A (110)-oriented surface of half-Heusler ZrNiGe (t_film = 6.2 Å) was studied in GGA-PBEsol, where its E_vac − EF equals 4.05 eV.
Within GGA-PBEsol, a (110)-oriented surface of Mo1 Nb2 W1 in F-43m (t_film = 9.0 Å) is found to have a surface energy of 2.86 J m⁻².
Within HSE, a neutral H interstitial in Ba2In7Al in P-4m2 (40-atom cell, from the pure elements) (remark: doubtful: it includes the strain energy of another functional's geometry) is found to have an E_form of 0.35 eV.
Within PBEsol+D3, the (010) surface of SrTeO4 in P2/c (6.0 Å film) (remark: doubtful: it includes the strain energy of another functional's geometry) is found to have a surface energy of 0.68 J m⁻².